Computed values

Compound & Symmetry & Method & Decrease in E$_{coh}$ on going to DMC [eV per atom] \\
\hline
IBr & Cmcm & derived from diffusion Monte Carlo on cohesion (with LDA's fixed nodes, against r2SCAN+rVV10) & 0.19 \\